First-principles data

At the DFT-r2SCAN level, the MoRe2Os (010) surface (Pmm2) shows a surface energy σ of 2.62 J/m^2.
According to DFT (LDA), the Mg2RhIrIn2 (100) surface (P4_2/nnm) has a surface energy σ of 1.60 J/m^2.
At the DFT-r2SCAN level, the (10-12) surface of MnRhSn (P63/mmc) shows a surface energy σ of 1.16 J/m^2.
At the r2SCAN+rVV10 level, the Sr3As4 (111) surface (Fdd2) shows a surface energy σ of 0.68 J/m^2.
At the r2SCAN+D4 level, the (102) surface of AsOCl (P212121) shows a surface energy σ of 0.14 J/m^2.
At the DFT-r2SCAN level, the LaWB4 (120) surface (Pbam) shows a surface energy σ of 2.10 J/m^2.
According to DFT-r2SCAN, the Na12Sr2Ca(CN2)9 (01-12) surface (P-3m1) has a surface energy σ of 0.68 J/m^2.
At the DFT-r2SCAN level, the Co7ZnB4 (011) surface (Cmmm) shows a surface energy σ of 2.38 J/m^2.
According to r2SCAN+rVV10, the PbGeTe2 (01-18) surface (R3m) has a surface energy σ of 0.35 J/m^2.
At the DFT-r2SCAN level, the TiTa2O4N2 (110) surface (P4_2/mnm) shows a surface energy σ of 0.78 J/m^2.
According to r2SCAN+rVV10, the LaCuSbO (103) surface (P4/nmm) has a surface energy σ of 0.90 J/m^2.
According to DFT-r2SCAN, the Cu2GaBS4 (101) surface (I-4) has a surface energy σ of 0.49 J/m^2.
At the r2SCAN+rVV10 level, the (021) surface of Na2PdSe2 (Cmc21) shows a surface energy σ of 0.50 J/m^2.
According to DFT-r2SCAN, the Hf2ZrB4 (010) surface (Immm) has a surface energy σ of 2.11 J/m^2.
At the DFT-r2SCAN level, the BeGeN2 (001) surface (P-4m2) shows a surface energy σ of 2.59 J/m^2.
At the DFT-r2SCAN level, the (100) surface of CdAlSiAs3 (Cc) (remark: may be polar) shows a surface energy σ of 0.68 J/m^2.